Simulation summary

When CuCaGe2O6 in C2/c is calculated with r2SCAN+U+rVV10, the bulk modulus B is 104 GPa. When SrP3 in C2/m is calculated with the study of doping limits (r2SCAN, against HSE06's band edges), the upper limit of the Fermi level under n-type doping, measured down from the CBM is -0.53 eV, the Fermi-level limit for hole doping, measured upward from the top of the valence band is -1.52 eV and the lower of the n-type and p-type doping limits is -1.52 eV. We ran r2SCAN, against HSE06's band edges on the point defect Cu_i in LTA-type zeolite SiO2 and found that its donor level below the CBM is 5.73 eV, its depth of the defect's deepest level from the nearer band edge is 1.64 eV and its acceptor level above the VBM is 6.76 eV. We ran r2SCAN meta-GGA on the point defect H_i in Ti8Sr7NaN16 in P4mm and found that its single-atom hydrogen binding energy in the host is 1.47 eV, its excess volume of the cell with one added H atom over the pristine cell is 1.7 Å^3 and its difference in total cell magnetic moment (with minus without one interstitial H atom) is 0.00 μ_B. When ordered Hf0.5Ti0.5Ru in Fm-3m is calculated with r2SCAN meta-GGA, the magnetic moment per atom is 0.00 μB per atom. We ran r2SCAN+rVV10 on the point defect V_Te[0] in Cd4Sr7As4Te5 in R-3m and found that its vacancy-induced Δμ_tot is 0.98 μ_B. When a (110) slab of gamma-brass Zn8Cu5 is calculated with r2SCAN meta-GGA (remark: on (110), next to Cu and Zn), the DFT-r2SCAN energy of side-by-side H2O dissociation products is -0.33 eV. When AlTiRu2 in Pmma is calculated with OFR2, the computed band gap Eg is 0.00 eV.